Computed values

When Ti incorporated on the Si sublattice adjacent to Be incorporated on the Si sublattice in 4H-silicon carbide (4H polytype, charge 0, spin 1, on the hexagonal site of Si and the quasi-cubic site of Si, about Cs symmetry, nucleus: Si with 4 C at 1.86 to 1.90 Å, 1.86 Å from the atom with the most spin, mean of 2 alike) is calculated with PBEsol on HSE06 geometries, the spin density integrated over the atom's Voronoi cell is 0.005 electrons.